HSE06 gives a Pd$_{\mathrm{i}}$ center in monoclinic ZrO$_2$ (P2$_1$/c, no. 14) a nearest-neighbour Pd–O distance, charge state +4 of 1.95 angstrom, a nearest-neighbour Pd–O distance, charge state +2 of 1.98 angstrom, a nearest-neighbour Pd–O distance, charge state +1 of 2.12 angstrom and a nearest-neighbour Pd–O distance, charge state 0 of 2.06 angstrom.